{"compound": "clean α-Al2O3(0001) surface", "system": "ordered monolayer of the alcohol C4H10O (R-OH → RO* + H*, R = butyl, H* on a surface anion), coverage 3.41 molecules nm⁻², 2 per surface cell", "method": "BEEF-vdW on rev-vdW-DF2 geometries", "remark": "this kind of calculation missed its lab check; such changes were mostly too negative; protons moved, so the layer isn't quite the equation's product; a surface atom has sunk, which raises the work function, and another form may be as low", "work function shift relative to the uncoated surface, from the vacuum potential step in the absence of band bending [eV]": -0.29}
{"compound": "H-terminated Ge(110)", "system": "reaction Si3H8(g) + H* → Si2H5* + SiH4(g) (exchange with a surface group; the molecule's Si atom gives one of its own H atoms to the leaving group, and takes the surface's) at a surface Ge atom, 1.36 nm² supercell", "method": "ωB97M-V//r²SCAN+rVV10 with a CCSD(T) cluster correction", "remark": "not checked against measurements", "activation energy with respect to the adsorbed reactant [eV]": 1.83, "saddle-point energy relative to the separated reactants [eV]": 1.39, "activation energy of the reverse reaction starting from the adsorbed products [eV]": 2.17, "energetic span δE, max(E_j − E_i) with state j after state i, desorption included [eV]": 1.83}
{"compound": "gas-phase ion-pair formation e⁻ + acnac → CH3C(O)CHC(CH3)N⁺ (rearranged) + CH3⁻ + e⁻", "system": "parent molecule: the neutral radical of the 4-methylamino-3-penten-2-onato ligand", "method": "B2GP-PLYP-D3(BJ)//ωB97X-D3(BJ)", "remark": "not checked against measurements", "thermochemical threshold E_th(0 K) [eV]": 8.73}
{"compound": "BH(NH2)⁻ formation through loss of neutral NH2 in DEA to gaseous BH(NH2)2", "method": "PBE0-D3(BJ)//ωB97X-D3(BJ)", "remark": "not checked against measurements", "thermochemical threshold E_th(0 K) [eV]": 5.67}
{"compound": "wurtzite-phase GaN", "system": "(0001) film, -2% biaxial strain, homogeneous polarization switching via the h-BN-like structure", "method": "r²SCAN+rVV10", "remark": "not checked against measurements", "polarization switching barrier [meV per formula unit]": 705.4}
{"compound": "self-supporting (101)-cut sheet of tetragonal anatase (I41/amd) TiO2 made up of 4 layers of cations", "system": "2×1 lateral supercell (A = 39 Å²), top and bottom surfaces each carrying 2 HCl", "method": "r²SCAN+rVV10", "remark": "the same calculation in HSE06 missed its lab check; sensitive to the arrangement of H; the k-mesh can miss a band edge", "ionization energy from the bulk VBM averaged over both surfaces [eV]": 8.45}
{"compound": "a-InGaZnO4 at a low density of 4.75 g/cm³", "system": "Ga atom (bonded to 5 O; 3.98 Å from the defect) at interstitial H (charge +1; as a hydroxyl; nearest metals Zn at 2.5 Å, In at 2.6 Å, Zn at 2.6 Å, In at 2.8 Å and In at 3.0 Å)", "method": "r²SCAN", "remark": "not checked against measurements; a learned potential made the glass; without the cell's charged background, about 0.2 eV higher per unit of positive charge; with the core hole its sign may differ", "Ga 1s binding energy shift without final-state effects, relative to the Ga average in the defect-free film [eV]": 0.04, "initial-state contribution to the Ga 1s binding energy shift, referenced to the same atom with no defect present [eV]": 0.02}
{"compound": "tetragonal (P42/nmc) ZrO2 with Mg on 9.38% of the cation sites and compensating vacancies on 4.69% of the O sites", "system": "stress-free, one quasi-random Zr29Mg3O61 cell", "method": "r²SCAN+rVV10", "remark": "this method missed its lab check", "one third of the trace of the static dielectric tensor at fixed strain": 37.1, "smallest principal value of ε_r^S (static)": 21.7, "median principal value of the static relative permittivity tensor, constant strain": 43.1, "greatest principal value of the static relative permittivity tensor at zero strain change": 46.5}